DFT results

According to HSE06, Al on Si's site next to Cl on C's site in 4H-SiC (P63mc) (4H polytype, charge -1, spin 1/2, on the hexagonal site of C and the quasi-cubic site of Si, about C1 symmetry, nucleus: Si with 4 C at 1.88 to 1.90 Å, 2.65 Å from the atom with the most spin) has a N↑ − N↓ in the atom's Voronoi cell of 0.057 electrons, a N<sub>s</sub>↑ − N<sub>s</sub>↓ in the atom's PAW sphere of 0.003 electrons, a p-orbital spin population in the atom's PAW sphere of 0.002 electrons and a d-projected spin magnetization within the atom's PAW sphere of 0.014 electrons.
At the HSE06 level, Se<sub>Si</sub>–Te<sub>Si</sub> in diamond cubic silicon (charge +1, spin 1/2, about C3v symmetry, nucleus: Si with 3 Si at 2.33 to 2.34 Å and 1 Se at 2.41 Å, with the most spin, mean of 3 alike) (remark: probably depends on the cell's size; sensitive to the k-mesh) shows a N↑ − N↓ in the atom's Voronoi cell of 0.098 electrons, a N<sub>s</sub>↑ − N<sub>s</sub>↓ in the atom's PAW sphere of 0.003 electrons and a p-orbital spin population in the atom's PAW sphere of 0.033 electrons.
At the HSE06 level, a Pb<sub>Hf</sub> center in monoclinic hafnium oxide (P2<sub>1</sub>/c) (charge +1, spin 1/2, about C1 symmetry, nucleus: Pb with 7 O at 2.10 to 2.35 Å, part of the defect, 2.35 Å from the atom with the most spin) shows a N↑ − N↓ in the atom's Voronoi cell of -0.003 electrons, a N<sub>s</sub>↑ − N<sub>s</sub>↓ in the atom's PAW sphere of -0.001 electrons, a p-orbital spin population in the atom's PAW sphere of -0.003 electrons and a d-projected spin magnetization within the atom's PAW sphere of -0.001 electrons.
At the HSE06 level, a Cr<sub>Hf</sub> center in ordered Hf<sub>0.5</sub>Zr<sub>0.5</sub>O<sub>2</sub> (Pc) (polar orthorhombic phase, Hf and Zr in alternate (001) planes, charge -1, spin 3/2, about C1 symmetry, nucleus: Zr with 7 O at 2.04 to 2.27 Å, 3.36 Å from the atom with the most spin) shows a N↑ − N↓ in the atom's Voronoi cell of 0.002 electrons, a N<sub>s</sub>↑ − N<sub>s</sub>↓ in the atom's PAW sphere of 0.001 electrons and a d-projected spin magnetization within the atom's PAW sphere of 0.001 electrons.